DFT results

The reaction Ru(tmm)(CO)3 → Ru(tmm)(CO)2* + CO* (Ru(tmm)(CO)3 = tricarbonyl(trimethylenemethane)ruthenium) on bare Cu(111) (0.88 nm² cell) was studied in r2SCAN+rVV10 (remark: not checked against measurements), where its energy of the adsorbed products relative to the separated reactants equals -1.67 eV.
Within rev-vdW-DF2//r2SCAN+rVV10, the reaction O-H* + ZrCp(NMe2)3 → O-Zr(C5H5)(NMe2)2* + HNMe2 (ZrCp(NMe2)3 = (cyclopentadienyl)tris(dimethylamido)zirconium) at a full inhibitor layer of (dimethylamino)trimethylsilane (bound by SiMe3(NMe2) + H* → SiC3H9* + C2H7N; 2.8 per nm²), less one molecule per cell, on a-SiO2 (4.1 OH/nm²) (1.45 nm² cell) (remark: not checked against measurements; one patch of a glass that a learned potential made; the slab has a lower form) is found to have an energy of the adsorbed products relative to the separated reactants of -0.81 eV.
Within ωB97M-V//r2SCAN+rVV10, the reaction N-H* + Ru(EtCp)2 → N-Ru(EtCp)* + EtCpH (Ru(EtCp)2 = bis(ethylcyclopentadienyl)ruthenium) on β-Si3N4(0001) surface terminated with 6.0 Si-H and 6.0 NH groups per nm² (1.50 nm² cell) (remark: not checked against measurements; other bonds change too) is found to have an overall reaction energy, separated reactants to separated products of 1.73 eV.
The reaction C8H18O3P* → C8H18O2P* + O* at a full inhibitor layer of octylphosphonic acid (bound by OctPO3H2 → PC8H18O3* + ½ H2; 5.4 per nm²) on clean (110) facet of W (1.48 nm² cell) was studied in r2SCAN+rVV10 (remark: this method missed its lab check on layers' densities and losses; the products may lie far above their lowest places), where its heat of reaction at the DFT energy level (ΔE), to adsorbed products equals -0.28 eV.
Within rev-vdW-DF2//r2SCAN+rVV10, the reaction [C4H9S]* + AlCl3 → Cl* + [C4H9S]AlCl2 at a full inhibitor layer of butanethiol (bound by BuSH → C4H9S* + ½ H2; 5.9 per nm²) on clean (110) facet of Mo (1.54 nm² cell) (remark: not checked against measurements) is found to have an overall reaction energy, separated reactants to separated products of 1.75 eV.
The reaction Si-H* + Mo(NtBu)2(NMe2)2 → Si-(Mo(NtBu)2(NMe2)2·H)* (Mo(NtBu)2(NMe2)2 = bis(tert-butylimido)bis(dimethylamido)molybdenum) on Si(100)-(2×1), with one H on each dimer atom (2.36 nm² cell) was studied in r2SCAN+rVV10 (remark: not checked against measurements), where its energy of the adsorbed products relative to the separated reactants equals -0.50 eV.
The reaction Hf(NO3)4 → Hf(NO3)3* + NO3* at a full inhibitor layer of (dimethylamino)trimethylsilane (bound by SiMe3(NMe2) + H* → SiC3H9* + C2H7N; 2.5 per nm²) on a-HfO2 (6.7 OH/nm²) (1.19 nm² cell) was studied in rev-vdW-DF2//r2SCAN+rVV10 (remark: not checked against measurements; one patch of a glass that a learned potential made), where its energy of the adsorbed products relative to the separated reactants equals -0.41 eV.
Within HSE06-D3(BJ)//r2SCAN+rVV10, the reaction N-H* + Hf(OtBu)4 → N-Hf(OtBu)3* + tBuOH (Hf(OtBu)4 = tetrakis(tert-butoxo)hafnium) on amorphous Si2N2O with 1.7 NH2, 3.4 OH and 3.4 NH per nm² (1.18 nm² cell) (remark: not checked against measurements; its edge-sharing tetrahedra may be unusually reactive; one patch of a glass that a learned potential made; the slab has a lower form) is found to have an energy of the adsorbed products relative to the separated reactants of -1.08 eV, an overall reaction energy, separated reactants to separated products of -0.23 eV, a net reaction energy with reactants and products at infinite separation and the surface annealed of -0.42 eV and a byproduct desorption energy, E_des of 0.85 eV.
Within rev-vdW-DF2//r2SCAN+rVV10, the reaction RuCpEt(CO)2 → Ru(C5H5)Et(CO)* + CO* (RuCpEt(CO)2 = dicarbonyl(cyclopentadienyl)(ethyl)ruthenium) on non-crystalline RuO2 skin on Ru(0001) carrying 3.8 OH groups per nm² (native oxide of ruthenium, modelled) (1.57 nm² cell) (remark: not checked against measurements; its electronic state is in doubt; one patch of a glass that a learned potential made) is found to have an energy of the adsorbed products relative to the separated reactants of -0.29 eV.
Within r2SCAN+rVV10, the reaction HfCp(NMe2)3 → C11H22HfN3* + H* (by C-H scission; HfCp(NMe2)3 = (cyclopentadienyl)tris(dimethylamido)hafnium) at a full inhibitor layer of butyl(dimethylamino)dimethylsilane (bound by SiMe2(nBu)(NMe2) → SiC8H20N* + ½ H2; 1.9 per nm²), less one molecule per cell, on clean (0001) facet of Ru (1.57 nm² cell) (remark: not checked against measurements; the inhibitors move aside, over an unknown barrier) is found to have an energy of the adsorbed products relative to the separated reactants of -2.29 eV.
The reaction [C2H5O]* + Ru(tmm)(CO)3 → [C2H5O]Ru(tmm)(CO)2* + CO (Ru(tmm)(CO)3 = tricarbonyl(trimethylenemethane)ruthenium) at a full inhibitor layer of ethanol (bound by EtOH + OH* → C2H5O* + H2O; 3.4 per nm²) on amorphous MoO3 slab with a surface OH density of 4.1 per nm², modeling the native oxide on molybdenum (1.46 nm² cell) was studied in HSE06-D3(BJ)//r2SCAN+rVV10 (remark: not checked against measurements; one patch of a glass that a learned potential made), where its overall reaction energy, separated reactants to separated products equals 1.33 eV.
The reaction C6H6N* + H* → aniline at a full inhibitor layer of aniline (bound by aniline + OH* → C6H6N* + H2O; 3.3 per nm²) on hydroxylated hexagonal La2O3(0001), with 10.0 OH per nm² (1.20 nm² cell) was studied in ωB97M-V//r2SCAN+rVV10 (remark: r2SCAN+rVV10 missed its lab check on layers' densities and losses; other bonds change too; the slab has a lower form; the surface has many forms, and lower ones may exist), where its energy change of reaction, with the gaseous product released from the surface equals 1.70 eV and its byproduct desorption energy, E_des equals 1.15 eV.
Within optB88-vdW//r2SCAN+rVV10, the reaction Ru(EtCp)2 → C14H17Ru* + H* (by C-H scission, on the surface's metal atoms; Ru(EtCp)2 = bis(ethylcyclopentadienyl)ruthenium) at a full inhibitor layer of (dimethylamino)dimethyl(octyl)silane (bound by SiMe2(nOct)(NMe2) → SiC12H28N* + ½ H2; 1.1 per nm²), less one molecule per cell, on bare TiN(100) (1.78 nm² cell) (remark: not checked against measurements) is found to have an energy of the adsorbed products relative to the separated reactants of -0.65 eV.
Within rev-vdW-DF2//r2SCAN+rVV10, the reaction Hf(MeCp)2Me(OMe) → C14H19HfO* + H* (by C-H scission; Hf(MeCp)2Me(OMe) = methoxo(methyl)bis(methylcyclopentadienyl)hafnium) on clean (110) surface of NiAl (0.92 nm² cell) (remark: not checked against measurements) is found to have an energy of the adsorbed products relative to the separated reactants of -0.74 eV.
The reaction Cl* + Si3H8 → H* + SiH(SiH3)2Cl on Si0.5Ge0.5(100)-(2×1) slab with one Cl adsorbed on each atom of the surface dimers (1.22 nm² cell) was studied in HSE06-D3(BJ)//r2SCAN+rVV10 (remark: not checked against measurements; one random arrangement of the alloy), where its energy of the adsorbed products relative to the separated reactants equals -0.68 eV, its overall reaction energy, separated reactants to separated products equals -0.16 eV and its byproduct desorption energy, E_des equals 0.52 eV.
The reaction MoOF3* + H2 → MoHF3(OH)* on O-MoOF3*-bearing amorphous Al2O3 surface with 7.2 OH per nm², made by O-H* + MoOF4 → O-MoOF3* + HF (1.11 nm² cell) was studied in HSE06-D3(BJ)//r2SCAN+rVV10 (remark: not checked against measurements; one patch of a glass that a learned potential made; the slab has a lower form), where its energy of the adsorbed products relative to the separated reactants equals 0.88 eV.
The reaction [C4H9S]* + HfCl4 → Cl* + [C4H9S]HfCl3 at a full inhibitor layer of butanethiol (bound by BuSH + OH* → C4H9S* + H2O; 5.5 per nm²), less one molecule per cell, on hydroxylated wurtzite ZnO(0001), with 5.6 bridging OH per nm² (1.44 nm² cell) was studied in optB88-vdW//r2SCAN+rVV10 (remark: not checked against measurements; other bonds change too; the polar slab has an unscreened field), where its overall reaction energy, separated reactants to separated products equals 1.52 eV.
Within optB88-vdW//r2SCAN+rVV10, the reaction MoF6 → MoF5* + F* on clean (111) facet of Ir (1.02 nm² cell) (remark: not checked against measurements; the product is barely a minimum) is found to have an energy of the adsorbed products relative to the separated reactants of -0.27 eV.
Within optB88-vdW//r2SCAN+rVV10, the reaction C4H9S* → C4H9* + S* at a full inhibitor layer of butanethiol (bound by BuSH → C4H9S* + H*; 5.1 per nm²) on bare TiSi2(001) in the C54 phase (1.57 nm² cell) (remark: r2SCAN+rVV10 missed its lab check on layers' densities and losses; the products may lie far above their lowest places; the slab has a lower form) is found to have a heat of reaction at the DFT energy level (ΔE), to adsorbed products of 0.56 eV.
Within r2SCAN+rVV10, the reaction Ru(C6H6)(chd·H)* + H2 → Ru(chd·H)(H2)* + C6H6 (with the co-reactant's H-H bond parted) on amorphous WO3 with 4.1 OH per nm² (a model of tungsten's native oxide), carrying the product of O-H* + Ru(C6H6)(chd) → O-Ru(C6H6)(chd·H)* (1.46 nm² cell) (remark: not checked against measurements; one patch of a glass that a learned potential made) is found to have an overall reaction energy, separated reactants to separated products of 0.20 eV.